Computed values

Q: What does RPBE give for Al diffusion along the fcc Cu Σ3[1-10](112) STGB (remark: the same calculation in r2SCAN missed its lab check)?
A: The migration energy of the substitutional aluminum–copper vacancy complex along [1-10] is 0.36 eV, the migration energy of the substitutional aluminum–copper vacancy complex along [11-1] is 0.59 eV, the migration activation energy E_m of interstitial(cy) Al parallel to [1-10] is 0.46 eV and the migration activation energy E_m of interstitial(cy) Al parallel to [11-1] is 0.48 eV.